{"formula": "intermetallic Ca3In4Sn", "sg": "Cmcm", "xc": "r2SCAN", "mean Bader basin volume (Ca) [Å³]": 16.4, "mean Bader basin volume (In) [Å³]": 32.5, "mean Bader basin volume (Sn) [Å³]": 46.8}
{"formula": "barium bismuth iron oxide (Ba3BiFe2O9)", "sg": "P-3m1", "xc": "r2SCAN+U", "mean Bader basin volume (Ba) [Å³]": 21.1, "mean Bader basin volume (Bi) [Å³]": 12.0, "mean Bader basin volume (Fe) [Å³]": 7.3, "mean Bader basin volume (O) [Å³]": 12.6}
{"formula": "MgIrZnSi", "sg": "P-3m1", "xc": "r2SCAN", "mean Bader basin volume (Mg) [Å³]": 5.9, "mean Bader basin volume (Ir) [Å³]": 29.8, "mean Bader basin volume (Zn) [Å³]": 12.8, "mean Bader basin volume (Si) [Å³]": 13.9}
{"formula": "Ba3Ga2Ge2", "sg": "C2/m", "xc": "r2SCAN", "mean Bader basin volume (Ba) [Å³]": 30.5, "mean Bader basin volume (Ga) [Å³]": 28.9, "mean Bader basin volume (Ge) [Å³]": 35.4}
{"formula": "samarium molybdenum oxide (Sm2Mo2O7)", "sg": "I41/a", "xc": "r2SCAN+U", "mean Bader basin volume (Sm) [Å³]": 14.9, "mean Bader basin volume (Mo) [Å³]": 10.9, "mean Bader basin volume (O) [Å³]": 12.9}
{"formula": "intermetallic ScMg2Zn9", "sg": "R-3m", "xc": "r2SCAN", "mean Bader basin volume (Sc) [Å³]": 13.0, "mean Bader basin volume (Mg) [Å³]": 6.6, "mean Bader basin volume (Zn) [Å³]": 18.1}
{"formula": "intermetallic PdAu6Al", "sg": "Amm2", "xc": "r2SCAN", "mean Bader basin volume (Pd) [Å³]": 16.8, "mean Bader basin volume (Au) [Å³]": 18.4, "mean Bader basin volume (Al) [Å³]": 7.1}
{"formula": "erbium manganese phosphide (Er2Mn12P7)", "sg": "P-6", "xc": "r2SCAN", "mean Bader basin volume (Er) [Å³]": 14.4, "mean Bader basin volume (Mn) [Å³]": 11.4, "mean Bader basin volume (P) [Å³]": 18.2}
{"formula": "intermetallic Y3FeAl3Sn2", "sg": "P-62m", "xc": "r2SCAN", "mean Bader basin volume (Y) [Å³]": 16.6, "mean Bader basin volume (Fe) [Å³]": 23.5, "mean Bader basin volume (Al) [Å³]": 17.0, "mean Bader basin volume (Sn) [Å³]": 35.7}
{"formula": "intermetallic CaSc2Pt2", "sg": "I4/mmm", "xc": "r2SCAN", "mean Bader basin volume (Ca) [Å³]": 15.2, "mean Bader basin volume (Sc) [Å³]": 12.0, "mean Bader basin volume (Pt) [Å³]": 36.3}
{"formula": "C10H9NO3S", "sg": "P-1", "xc": "r2SCAN+rVV10", "mean Bader basin volume (C) [Å³]": 10.2, "mean Bader basin volume (H) [Å³]": 6.4, "mean Bader basin volume (O) [Å³]": 19.1, "mean Bader basin volume (N) [Å³]": 11.3, "mean Bader basin volume (S) [Å³]": 5.9}
{"formula": "Y6C3Te2", "sg": "C2/m", "xc": "r2SCAN", "mean Bader basin volume (Y) [Å³]": 17.8, "mean Bader basin volume (C) [Å³]": 22.9, "mean Bader basin volume (Te) [Å³]": 41.5}